Simulation summary

compound & system & functional & avg. d(Nb–NH3) [Å] & average Nb–O(oxo) bond length [Å] & d_avg(Nb–OH) [Å] & average niobium–water bond length [Å] & number of hydrogen bonds donated to outer-sphere water molecules & nHB accepted from outer-shell waters \\
\hline
neutral complex [NbO(NH3)(OH)3(H2O)] in water & singlet state, octahedral geometry & B3LYP-D4/C-PCM with 12 explicit outer waters & 2.341 & 1.758 & 1.973 & 2.399 & 5 & 4 \\